[r2SCAN+rVV10] In3AlAs4 [P-43m], interstitial K, an ordered alloy: potassium Bader net charge at a total defect charge of +1 = 0.62 e